C2H5N3O3 (space group Cc); r2SCAN+rVV10; computed E_g^dir: 3.677 eV
Mg2Pb3Se3S2 (space group Imm2), uniaxial [100] strain of +1.5%; DFT (PBEsol); computed E_g^dir: 0.926 eV